Calculated properties

F_O in low-density a-InGaZnO4 (5.53 g/cm³), mean over sites / HISS (remark: a learned potential made the glass; not checked against measurements; some of the neutral vacancies are shallow in r2SCAN, and may ionise in a larger cell) / Fermi level, counted upwards from the conduction band minimum, at which the ion takes two electrons and parts into a neutral O vacancy and a distant ion (charge +1): 0.13 eV